First-principles data

- TiNbC$_{2}$ (P4/mmm, #123): DFT-PBEsol DOS within ~0.2 eV of E$_{F}$ 0.319 states/eV per atom, average v$_{F}$ 6.423 10⁵ m/s
- Zr$_{2}$NbCN$_{2}$ (I4/mmm, #139), (1 1 0) face, t$_{film}$ = 9.0 Å: r²SCAN+rVV10 DOS within ~0.2 eV of E$_{F}$ 0.370 states/eV per atom